crystal  system  theory  remark  result
amorphous SiO2 with 4.1 OH per nm²  reaction O-H* + Ru(dmbd)(CO)3 → O-Ru(CO)3(dmbd·H)* (Ru(dmbd)(CO)3 = tricarbonyl(2,3-dimethylbutadiene)ruthenium) at a full inhibitor layer of bis(dimethylamino)dimethylsilane (bound by SiMe2(NMe2)2 + H* → SiC4H12N* + C2H7N; 2.1 per nm²), 1.45 nm² cell  rev-vdW-DF2//r2SCAN+rVV10  not checked against measurements; one patch of a glass that a learned potential made; the slab has a lower form  transition-state energy referenced to the reactants at infinite separation 2.14 eV; E_TS − E_IS, with the adsorbed state as initial state (IS) 2.82 eV; reaction energy from the separated reactants to the adsorbed products 0.79 eV
a-InGaZnO4 cooled at a rate of 270 × 10¹² K/s  Zn atom (bonded to 5 O at 1.98 to 2.34 Å), defect-free, quenched sample 5  r2SCAN with semicore states  such values missed their lab check; a learned potential made the glass  C_Q (e²qQ/h) of ⁶⁷Zn -24.0 MHz